With r2SCAN meta-GGA, we obtain for cubic Ti₃AlC (space group Pm3̄m, #221) a share of sunlight that a flat surface absorbs of 50 %, a plasmonic quality −ε1/ε2 at 633 nm of 0.00, a reflectance at 633 nm of 49 %, a transmittance of daylight through a film 10 nm thick of 15 % and a contrast of the reflectance between polarisations at 633 nm of 0 points.
With r²SCAN+rVV10, we obtain for Zn2InGe2As5 (space group C2221) a calculated Kane energy of the transition across the least direct gap of 9.40 eV.
Calculations on hexagonal YZnSi (space group P6̄m2, #187) with r2SCAN meta-GGA yield an energy of formation of -0.72 eV/atom.
With PET-MAD, harmonic (on a structure that the potential relaxed and DFT didn't), we obtain for tetragonal CsKO (space group P4/nmm, #129) (element: Cs) a lowest optical phonon at Γ (negative if imaginary) by a learned potential of 58 cm⁻¹, a highest phonon at Γ without the LO shift by a learned potential of 281 cm⁻¹, a lowest phonon among the waves that double the cell (negative if imaginary) by a learned potential of -34 cm⁻¹, a most imaginary phonon (negative, or 0 if there is none) by a learned potential of -34 cm⁻¹ and a top of the phonon spectrum by a learned potential of 363 cm⁻¹.
Calculations on trigonal Zr₃TcOs₂ (space group P3̄m1, #164) with anisotropic Eliashberg theory in r²SCAN yield a superconducting temperature by anisotropic Eliashberg theory in r2SCAN of 0.0 K.
With HSE06 hybrid DFT, we obtain for cubic perovskite CsCdF₃ (space group Pm3̄m, #221) a calculated least direct gap of 6.71 eV.
With anisotropic Eliashberg theory in PBEsol, we obtain for beta′-AgZn (space group Pm3̄m, #221) a superconducting temperature by anisotropic Eliashberg theory of 0.0 K.
With r2SCAN meta-GGA, we obtain for monoclinic CsTlBi₂S₄ (space group P2/m, #10) an electronic permittivity of 9.42.